Calculations on Sr3TeS2 (No. 164) with r²SCAN+rVV10 yield a ratio of bulk to shear moduli (K/G) of 1.53, a longitudinal sound velocity v_L of 4.61 km s⁻¹, a speed of sound (transverse waves) of 2.72 km s⁻¹, an average elastic wave velocity v_m of 3.02 km s⁻¹, a T_D of 288 K and a minimal lattice thermal conductivity (k_min) of 0.58 W/(m K).
Calculations on Al2Sr3Si4 (No. 12) with r²SCAN (remark: metallic, and in good metals electrons carry most of the heat) yield a ratio of bulk to shear moduli (K/G) of 1.39, a longitudinal sound velocity v_L of 5.86 km s⁻¹, a speed of sound (transverse waves) of 3.55 km s⁻¹, an average elastic wave velocity v_m of 3.92 km s⁻¹, a T_D of 404 K and a minimal lattice thermal conductivity (k_min) of 0.86 W/(m K).
Calculations on V2Cu5O10 (No. 14) with r²SCAN yield a ratio of bulk to shear moduli (K/G) of 1.66, a longitudinal sound velocity v_L of 4.71 km s⁻¹, a speed of sound (transverse waves) of 2.72 km s⁻¹, an average elastic wave velocity v_m of 3.02 km s⁻¹, a T_D of 396 K and a minimal lattice thermal conductivity (k_min) of 1.1 W/(m K).
With r²SCAN, we obtain for MoBa2O5 (No. 1) a ratio of bulk to shear moduli (K/G) of 2.20, a longitudinal sound velocity v_L of 3.78 km s⁻¹, a speed of sound (transverse waves) of 2.01 km s⁻¹, an average elastic wave velocity v_m of 2.25 km s⁻¹, a T_D of 249 K and a minimal lattice thermal conductivity (k_min) of 0.60 W/(m K).
Calculations on Fe3VTi4 (No. 123) with r²SCAN (remark: metallic, and in good metals electrons carry most of the heat) yield a ratio of bulk to shear moduli (K/G) of 1.81, a longitudinal sound velocity v_L of 6.84 km s⁻¹, a speed of sound (transverse waves) of 3.85 km s⁻¹, an average elastic wave velocity v_m of 4.29 km s⁻¹, a T_D of 537 K and a minimal lattice thermal conductivity (k_min) of 1.4 W/(m K).
With r²SCAN, we obtain for Mn2ZrMgGe2 (No. 99) (remark: metallic, and in good metals electrons carry most of the heat) a ratio of bulk to shear moduli (K/G) of 1.46, a longitudinal sound velocity v_L of 5.46 km s⁻¹, a speed of sound (transverse waves) of 3.26 km s⁻¹, an average elastic wave velocity v_m of 3.61 km s⁻¹, a T_D of 416 K and a minimal lattice thermal conductivity (k_min) of 1.0 W/(m K).
With r²SCAN, we obtain for OsK4O4 (No. 12) a ratio of bulk to shear moduli (K/G) of 2.04, a longitudinal sound velocity v_L of 3.75 km s⁻¹, a speed of sound (transverse waves) of 2.04 km s⁻¹, an average elastic wave velocity v_m of 2.28 km s⁻¹, a T_D of 254 K and a minimal lattice thermal conductivity (k_min) of 0.61 W/(m K).
Calculations on Cu2AgF4 (No. 15) with r²SCAN yield a ratio of bulk to shear moduli (K/G) of 5.60, a longitudinal sound velocity v_L of 3.54 km s⁻¹, a speed of sound (transverse waves) of 1.35 km s⁻¹, an average elastic wave velocity v_m of 1.53 km s⁻¹, a T_D of 196 K and a minimal lattice thermal conductivity (k_min) of 0.64 W/(m K).
Calculations on ScSr2S3 (No. 164) with r²SCAN (remark: metallic, and in good metals electrons carry most of the heat) yield a ratio of bulk to shear moduli (K/G) of 1.51, a longitudinal sound velocity v_L of 5.81 km s⁻¹, a speed of sound (transverse waves) of 3.44 km s⁻¹, an average elastic wave velocity v_m of 3.81 km s⁻¹, a T_D of 396 K and a minimal lattice thermal conductivity (k_min) of 0.86 W/(m K).
With r²SCAN, we obtain for Mg3In5 (I4/mmm) (remark: metallic, and in good metals electrons carry most of the heat) a ratio of bulk to shear moduli (K/G) of 2.91, a longitudinal sound velocity v_L of 3.42 km s⁻¹, a speed of sound (transverse waves) of 1.66 km s⁻¹, an average elastic wave velocity v_m of 1.87 km s⁻¹, a T_D of 194 K and a minimal lattice thermal conductivity (k_min) of 0.46 W/(m K).
With r²SCAN, we obtain for Pd3Pt3Zn2 (Pmmm) (remark: metallic, and in good metals electrons carry most of the heat) a ratio of bulk to shear moduli (K/G) of 4.18, a longitudinal sound velocity v_L of 4.26 km s⁻¹, a speed of sound (transverse waves) of 1.81 km s⁻¹, an average elastic wave velocity v_m of 2.05 km s⁻¹, a T_D of 249 K and a minimal lattice thermal conductivity (k_min) of 0.73 W/(m K).
Calculations on Sc5Ag4Au (P4/mmm) with r²SCAN (remark: metallic, and in good metals electrons carry most of the heat) yield a ratio of bulk to shear moduli (K/G) of 2.58, a longitudinal sound velocity v_L of 4.46 km s⁻¹, a speed of sound (transverse waves) of 2.25 km s⁻¹, an average elastic wave velocity v_m of 2.53 km s⁻¹, a T_D of 278 K and a minimal lattice thermal conductivity (k_min) of 0.68 W/(m K).
Calculations on Ba2GeAs2 (P21/c) with r²SCAN+rVV10 yield a ratio of bulk to shear moduli (K/G) of 1.60, a longitudinal sound velocity v_L of 3.68 km s⁻¹, a speed of sound (transverse waves) of 2.15 km s⁻¹, an average elastic wave velocity v_m of 2.38 km s⁻¹, a T_D of 225 K and a minimal lattice thermal conductivity (k_min) of 0.45 W/(m K).
With r²SCAN, we obtain for Zn6Zr2Mg (No. 191) (remark: metallic, and in good metals electrons carry most of the heat) a ratio of bulk to shear moduli (K/G) of 1.56, a longitudinal sound velocity v_L of 5.23 km s⁻¹, a speed of sound (transverse waves) of 3.07 km s⁻¹, an average elastic wave velocity v_m of 3.40 km s⁻¹, a T_D of 395 K and a minimal lattice thermal conductivity (k_min) of 0.96 W/(m K).
With r²SCAN, we obtain for PtPdTeO6 (No. 163) a ratio of bulk to shear moduli (K/G) of 2.14, a longitudinal sound velocity v_L of 5.41 km s⁻¹, a speed of sound (transverse waves) of 2.90 km s⁻¹, an average elastic wave velocity v_m of 3.24 km s⁻¹, a T_D of 422 K and a minimal lattice thermal conductivity (k_min) of 1.2 W/(m K).
With r²SCAN, we obtain for NaYb(BH4)4 (C2/c) a ratio of bulk to shear moduli (K/G) of 1.90, a longitudinal sound velocity v_L of 2.59 km s⁻¹, a speed of sound (transverse waves) of 1.44 km s⁻¹, an average elastic wave velocity v_m of 1.60 km s⁻¹, a T_D of 221 K and a minimal lattice thermal conductivity (k_min) of 0.65 W/(m K).
Calculations on Ir2V3Ta3 (No. 155) with r²SCAN (remark: metallic, and in good metals electrons carry most of the heat) yield a ratio of bulk to shear moduli (K/G) of 1.96, a longitudinal sound velocity v_L of 5.41 km s⁻¹, a speed of sound (transverse waves) of 2.98 km s⁻¹, an average elastic wave velocity v_m of 3.32 km s⁻¹, a T_D of 398 K and a minimal lattice thermal conductivity (k_min) of 1.0 W/(m K).
With r²SCAN, we obtain for Nb2Ge (No. 62) (remark: metallic, and in good metals electrons carry most of the heat) a ratio of bulk to shear moduli (K/G) of 1.87, a longitudinal sound velocity v_L of 6.20 km s⁻¹, a speed of sound (transverse waves) of 3.46 km s⁻¹, an average elastic wave velocity v_m of 3.86 km s⁻¹, a T_D of 446 K and a minimal lattice thermal conductivity (k_min) of 1.1 W/(m K).
Calculations on Sc2Hf2N3 (C2/m) with r²SCAN (remark: metallic, and in good metals electrons carry most of the heat) yield a ratio of bulk to shear moduli (K/G) of 1.55, a longitudinal sound velocity v_L of 6.29 km s⁻¹, a speed of sound (transverse waves) of 3.71 km s⁻¹, an average elastic wave velocity v_m of 4.11 km s⁻¹, a T_D of 518 K and a minimal lattice thermal conductivity (k_min) of 1.4 W/(m K).
Calculations on Ba2AlSb2 (Ibam) with r²SCAN+rVV10 (remark: metallic, and in good metals electrons carry most of the heat) yield a ratio of bulk to shear moduli (K/G) of 2.12, a longitudinal sound velocity v_L of 3.35 km s⁻¹, a speed of sound (transverse waves) of 1.81 km s⁻¹, an average elastic wave velocity v_m of 2.02 km s⁻¹, a T_D of 181 K and a minimal lattice thermal conductivity (k_min) of 0.35 W/(m K).
With r²SCAN, we obtain for SnCr4AgSe8 (No. 216) (remark: metallic, and in good metals electrons carry most of the heat) a ratio of bulk to shear moduli (K/G) of 3.17, a longitudinal sound velocity v_L of 4.14 km s⁻¹, a speed of sound (transverse waves) of 1.95 km s⁻¹, an average elastic wave velocity v_m of 2.20 km s⁻¹, a T_D of 231 K and a minimal lattice thermal conductivity (k_min) of 0.56 W/(m K).
Calculations on FeMgP (No. 62) with r²SCAN (remark: metallic, and in good metals electrons carry most of the heat) yield a ratio of bulk to shear moduli (K/G) of 1.40, a longitudinal sound velocity v_L of 6.45 km s⁻¹, a speed of sound (transverse waves) of 3.90 km s⁻¹, an average elastic wave velocity v_m of 4.31 km s⁻¹, a T_D of 529 K and a minimal lattice thermal conductivity (k_min) of 1.3 W/(m K).
Calculations on InAg2Se3 (No. 9) with r²SCAN+rVV10 (remark: metallic, and in good metals electrons carry most of the heat) yield a ratio of bulk to shear moduli (K/G) of 7.10, a longitudinal sound velocity v_L of 3.36 km s⁻¹, a speed of sound (transverse waves) of 1.16 km s⁻¹, an average elastic wave velocity v_m of 1.31 km s⁻¹, a T_D of 131 K and a minimal lattice thermal conductivity (k_min) of 0.35 W/(m K).
With r²SCAN+rVV10, we obtain for SrB2Se6 (No. 36) a ratio of bulk to shear moduli (K/G) of 2.65, a longitudinal sound velocity v_L of 3.09 km s⁻¹, a speed of sound (transverse waves) of 1.55 km s⁻¹, an average elastic wave velocity v_m of 1.73 km s⁻¹, a T_D of 178 K and a minimal lattice thermal conductivity (k_min) of 0.41 W/(m K).
Calculations on HfMgF6 (No. 225) with r²SCAN yield a ratio of bulk to shear moduli (K/G) of 2.04, a longitudinal sound velocity v_L of 5.73 km s⁻¹, a speed of sound (transverse waves) of 3.12 km s⁻¹, an average elastic wave velocity v_m of 3.48 km s⁻¹, a T_D of 414 K and a minimal lattice thermal conductivity (k_min) of 1.1 W/(m K).
With r²SCAN, we obtain for MnP3 (No. 62) (remark: metallic, and in good metals electrons carry most of the heat) a ratio of bulk to shear moduli (K/G) of 1.18, a longitudinal sound velocity v_L of 7.49 km s⁻¹, a speed of sound (transverse waves) of 4.73 km s⁻¹, an average elastic wave velocity v_m of 5.20 km s⁻¹, a T_D of 633 K and a minimal lattice thermal conductivity (k_min) of 1.6 W/(m K).
With r²SCAN, we obtain for Al2Y6SiS14 (No. 143) a ratio of bulk to shear moduli (K/G) of 2.03, a longitudinal sound velocity v_L of 5.51 km s⁻¹, a speed of sound (transverse waves) of 3.01 km s⁻¹, an average elastic wave velocity v_m of 3.35 km s⁻¹, a T_D of 362 K and a minimal lattice thermal conductivity (k_min) of 0.84 W/(m K).
Calculations on NbScGe (No. 139) with r²SCAN (remark: metallic, and in good metals electrons carry most of the heat) yield a ratio of bulk to shear moduli (K/G) of 3.05, a longitudinal sound velocity v_L of 5.25 km s⁻¹, a speed of sound (transverse waves) of 2.51 km s⁻¹, an average elastic wave velocity v_m of 2.82 km s⁻¹, a T_D of 316 K and a minimal lattice thermal conductivity (k_min) of 0.81 W/(m K).
Calculations on In3RhMg4 (No. 123) with r²SCAN (remark: metallic, and in good metals electrons carry most of the heat) yield a ratio of bulk to shear moduli (K/G) of 2.87, a longitudinal sound velocity v_L of 3.90 km s⁻¹, a speed of sound (transverse waves) of 1.90 km s⁻¹, an average elastic wave velocity v_m of 2.14 km s⁻¹, a T_D of 232 K and a minimal lattice thermal conductivity (k_min) of 0.57 W/(m K).
With r²SCAN, we obtain for ZnAuSc (No. 189) (remark: metallic, and in good metals electrons carry most of the heat) a ratio of bulk to shear moduli (K/G) of 3.28, a longitudinal sound velocity v_L of 4.01 km s⁻¹, a speed of sound (transverse waves) of 1.87 km s⁻¹, an average elastic wave velocity v_m of 2.10 km s⁻¹, a T_D of 239 K and a minimal lattice thermal conductivity (k_min) of 0.63 W/(m K).
With r²SCAN, we obtain for GaZn6Ag5 (No. 71) (remark: metallic, and in good metals electrons carry most of the heat) a ratio of bulk to shear moduli (K/G) of 4.48, a longitudinal sound velocity v_L of 3.82 km s⁻¹, a speed of sound (transverse waves) of 1.58 km s⁻¹, an average elastic wave velocity v_m of 1.79 km s⁻¹, a T_D of 214 K and a minimal lattice thermal conductivity (k_min) of 0.62 W/(m K).
Calculations on C2H8Cl6CuNZr (P21/c) with r²SCAN+rVV10 yield a ratio of bulk to shear moduli (K/G) of 2.20, a longitudinal sound velocity v_L of 3.31 km s⁻¹, a speed of sound (transverse waves) of 1.76 km s⁻¹, an average elastic wave velocity v_m of 1.97 km s⁻¹, a T_D of 239 K and a minimal lattice thermal conductivity (k_min) of 0.63 W/(m K).